K2FeCr2O8·2H2O in P-1 | r2SCAN+U | dNN(O–H) 0.98 Å | dNN(Cr–O) 1.63 Å | dNN(Fe–O) 2.06 Å | dNN(K–O) 2.71 Å
TiMoP in P6̄2m | r²SCAN | dNN(Mo–P) 2.39 Å | dNN(Ti–P) 2.62 Å
ScIr₄B₄ in P4₂/nmc | r²SCAN | closest B–B contact distance 1.85 Å | dNN(Ir–B) 2.19 Å | dNN(Sc–Ir) 2.89 Å
ScTaCo₂Bi₂ in Pmn2₁ | r²SCAN | dNN(Ta–Co) 2.42 Å | dNN(Co–Bi) 2.57 Å | dNN(Sc–Co) 2.66 Å